First-principles data

Crystal; System; Method; Remark; Result
low-density a-InGaZnO₄ model with ρ = 5.53 g·cm⁻³; "In atom (neighbours O at 2.07, 2.08, 2.16 and 2.17 Å; nearest metal Zn at 3.09 Å; 1.92 Å from the defect) at an O vacancy (charge +1; the missing O was bonded to 2 In and 1 Ga; nearest metals Ga at 1.9 Å, In at 1.9 Å, In at 2.5 Å, Zn at 3.2 Å and In at 3.5 Å)"; LAK on r²SCAN geometries; "a learned potential made the glass; this form is never the stable one in HSE06"; "net s spin on the atom (in its PAW sphere) 0.030 electrons; net p spin on the atom (in its PAW sphere) 0.048 electrons; net d spin on the atom (in its PAW sphere) 0.013 electrons"
interstitial N at the coincidence interface of tetragonal MoSi2(110) with two sheets of graphene; most stable site, one solute atom per 0.71 nm², matched at 4:13 surface cells, rotated by 13.9°, graphene strained by 2.1% and 1.8%; r²SCAN+rVV10; an idealized interface, with no sites tried inside the graphene; "shortest N-Si distance from the solute 1.73 Å; shortest N-Mo distance from the solute 2.38 Å; Bader charge of the N solute -2.10 e; Hirshfeld magnetic moment of the N solute 0.00 μB; Voronoi volume of the N solute 12.5 Å³"